Computed values

We ran r²SCAN on strontium thioaluminate (Cccm) and found that its ion-clamped dielectric constant (r²SCAN) is 4.21.
When LaBiO₂Te (Cmcm) is calculated with r²SCAN, the ion-clamped dielectric constant (r²SCAN) is 8.24.